DFT results

With HSE06+D3(BJ), we obtain for SrCdAsI (R-3m, #166) (on the lattice of SrZnAsI) a calculated band gap of 2.13 eV.
With GW (G0W0@PBEsol), we obtain for Ta3Tl (P4/mmm, #123) (at 3 GPa) a density of states within about 0.2 eV of the Fermi level of 0.494 states/eV per atom and a mean Fermi velocity of 3.979 10⁵ m/s.
With HSE06, we obtain for TeSe3O (P1, #1) (+2% biaxial strain in the (010) plane) (remark: doubtful: two programs disagree under PBEsol) a shortest distance from Te to its first shell of neighbours of 1.823 Å and a longest distance from Te to its first shell of neighbours of 2.675 Å.
Calculations on Ti4NiAu (P4/mmm, #123) with r2SCAN+rVV10 yield a density of states within about 0.2 eV of the Fermi level of 0.643 states/eV per atom.
Calculations on LaZnGa2 (R-3m, #166) with r2SCAN yield a lowest optical phonon at the zone centre (negative if imaginary) of 79.35 cm⁻¹.
Calculations on Ba2CaWO6 (C2/m, #12) (+2% uniaxial strain along [001], other dimensions held) with PBEsol yield a lowest optical phonon at the zone centre (negative if imaginary) of 40.12 cm⁻¹, a mean electronic relative permittivity of 4.562 and a long-wavelength refractive index (mean over directions) of 2.136.
With HSE06, we obtain for VHfCN (I4_1md, #109) a density of states within about 0.2 eV of the Fermi level of 0.396 states/eV per atom.
With MACE-MPA-0 (machine-learned potential), we obtain for LuScTi4Co6 (I4/mmm, #139) a volume of 14.2 Å³ per atom.